crystal & space group & theory & result \\
\hline
orthorhombic AlC3Sc3 & Pmma & DFT (r2SCAN) & second-order elastic constant C44 66.7 GPa; second-order elastic constant C55 63.2 GPa; second-order elastic constant C66 56.7 GPa \\
monoclinic Br8GaNpSn2 & P2/m & r²SCAN+rVV10 & first-neighbor distance r(Sn–Br) 2.87 Å; first-neighbor distance r(Np–Br) 2.89 Å; first-neighbor distance r(Ga–Br) 3.03 Å \\
hexagonal CoIn3La3Sn2 & P-62m & DFT (r2SCAN) & computed VBM–CBM gap 0.0 eV \\
rhombohedral C9H27Ge4 & R-3 & r²SCAN+rVV10 & ⟨q_Bader⟩(Ge) 0.86 e; ⟨q_Bader⟩(C) -0.43 e; ⟨q_Bader⟩(H) 0.02 e \\